{"compound": "Cs2Hf3Ge3WO16", "space_group": "Cm", "method": "r²SCANh", "calculated bandgap [eV]": 4.76}